Compound	Case	Functional	Remark	E_act (adsorbed reactants → TS) [eV]	Transition-state energy relative to the separated reactants [eV]	Reverse activation energy [eV]
(101) surface of α-cristobalite SiO2 with a single-silanol density of 4.9 nm⁻²	etch step (*O)2SiF2 + CH3F(g) → (*O)SiF3 + *OCH3 (CH3F breaking the Si-O back bond; once the site has reacted with 1 HF), simulation cell of 1.63 nm²	HSE06-D3(BJ)//r²SCAN+rVV10	r2SCAN+rVV10 missed its lab check on barriers	2.82	2.41	2.61